DFT results

Compound & System & Method & Distance between the central Ge and the leaving Ge [Å] & Imaginary frequency (absolute value) [cm-1] \\
\hline
second transition state in the aqueous cleavage of the Ge-Ge bond of GeH2-Ge on an edge of a ten-atom cage cut from germanium and capped with H, as on a (100) face (a cluster model of germanium) by OH⁻ & 3 further explicit waters, etchant at 1 mol/L, direct path with no adduct; at this point: H transfer & B3LYP-D4/C-PCM & 4.239 & 1143 \\